DFT results

[r²SCAN ΔSCF on r²SCAN+rVV10 geometries] Al2O3 (amorphous, 7.2 surface F per nm²), surface Al atom (bonded to F and 3 O; 1.6 Å below the adsorbate-free surface's top heavy atom) beside intact adsorbed NH3, coverage 0.90 per nm² (remark: its lab check passed, but had no case like this; one small patch, and a learned potential made the glass; the surface is metastable, as it has a lower form; its calibration, in a metal, may not carry over; a bond of the surface opens): Al 2p3/2 binding energy (referenced to the vacuum level of the adsorbate-free surface, calibrated to one measured line) = 81.08 eV
[r²SCAN ΔSCF on r²SCAN+rVV10 geometries] α-cristobalite SiO2(101) with 4.9 single silanols per nm², Al atom (bonded to 2 C and Cl, and to O of the surface) of intact adsorbed AlMe2Cl, coverage 0.61 per nm² (remark: its lab check passed, but had no case like this; its calibration, in a metal, may not carry over): Al 2p3/2 binding energy (referenced to the vacuum level of the adsorbate-free surface, calibrated to one measured line) = 79.24 eV
[r²SCAN ΔSCF on r²SCAN+rVV10 geometries] bare RuAl(110), Al atom (in C4H10AlO; bonded to O and C, and to 2 Ru of the surface) of reacted AlMe2(OiPr) (split into C4H10AlO (on Al and Ru) and CH3 (on Ru)), coverage 1.00 per nm² (remark: its lab check passed, but had no case like this; its calibration, in a metal, may not carry over; other products may be lower): Fermi-referenced Al 2p3/2 XPS binding energy calibrated to a single measured peak = 72.41 eV
[PBEsol ΔSCF on r²SCAN+rVV10 geometries] AlN(10-10) with coadsorbed NH2 and H, one on each first-layer Al and N atom, respectively, Al atom (in C4H10AlO; bonded to O and C, and to 2 N of the surface) of the adsorbed product of the step N-H* + AlMe2(OiPr) → N-AlMe(OiPr)* + CH4, coverage 1.08 per nm² (remark: its lab check passed, but had no case like this; its calibration, in a metal, may not carry over; the product may have lower forms): Al 2p3/2 binding energy (referenced to the vacuum level of the adsorbate-free surface, calibrated to one measured line) = 77.38 eV
[r²SCAN ΔSCF on r²SCAN+rVV10 geometries] bare NiAl(110) surface, surface Al atom (bonded to 6 Ni and 4 Al, and to O of the adsorbate; level with the adsorbate-free surface's top heavy atom; one of 2 alike) beside reacted H2O2 (split into 2 × OH (on Al and Ni)), coverage 1.08 per nm² (remark: its lab check passed, but had no case like this; its calibration, in a metal, may not carry over; other products may be lower): Fermi-referenced Al 2p3/2 XPS binding energy calibrated to a single measured peak = 72.92 eV